Task: estimate the r2SCAN+rVV10 result for a freestanding ZrO2 membrane with (101) faces and 10 cation layers, derived from the polar oIII polymorph (Pca2_1) (uncapped clean surfaces, c-axis polar, sides named for the polarization inherited from the bulk on cutting) (remark: this method missed its lab check; the film left that phase as it relaxed, and what it became depends on the search).
Answer: change from the bulk in the spacing between cation layers 7 and 8 (counted from the polarization's positive face) -16.7 %, change from the bulk in the spacing between cation layers 8 and 9 (counted from the polarization's positive face) 20.6 % and change from the bulk in the spacing between cation layers 9 and 10 (counted from the polarization's positive face) -27.1 %

Q: What does r2SCAN+rVV10 give for a free-standing (001) film of 8 cation layers cut from polar orthorhombic (Pca21) Hf0.5Zr0.5O2 (polar axis c, Hf and Zr in alternate planes, with 2 H2O taken up on each face per 26 Å² cell, faces named by its polarization as cut) (remark: not checked against measurements; the film left that phase as it relaxed, and what it became depends on the search)?
A: The change from the bulk in the spacing between cation layers 7 and 8 (counted from the polarization's positive face) is 9.4 %.